DFT results

| Crystal | Symmetry | Case | Functional | Remark | Fermi-contact hyperfine coupling a for silicon-29 [MHz] | Anisotropic ²⁹Si hyperfine constant b (A∥ = a + 2b) [MHz] |
|---|---|---|---|---|---|---|
| diamond cubic Si | Fd-3m | interstitial Os, charge +1, spin 1/2, about D2d symmetry, nucleus: Si with 4 Si at 2.33 to 2.36 Å, 4.79 Å from the atom with the most spin, mean of 4 alike | DFT-HSE06 | sensitive to the k-mesh; the isotropic part lacks core polarization | 5.08 | 0.36 |